Computed values

Crystal & Case & Method & Remark & Common logarithm of the defect's diffusion coefficient in cm² s⁻¹, charge state +1, 100 °C & Common logarithm of the defect's diffusion coefficient in cm² s⁻¹, charge state +1, 200 °C & Common logarithm of the defect's diffusion coefficient in cm² s⁻¹, charge state +1, 300 °C & Common logarithm of the defect's diffusion coefficient in cm² s⁻¹, charge state +1, 400 °C \\
\hline
interstitial H in amorphous InGaZnO4 of low density (5.24 g/cm³) & 168-atom sample no. 5 & r2SCAN + transition-state theory & a learned potential made the glass; the activation energy is too high, to judge by measurements & -15.2 & -12.4 & -10.6 & -9.4 \\